Calculations on Al$_{2}$GaMgBa (Imm2, No. 44) with r2SCAN meta-GGA yield an Al 3p orbital occupancy per atom of 2.6 and an aluminum 3p band centre (filled states only, Fermi level at zero) of -2.38 eV.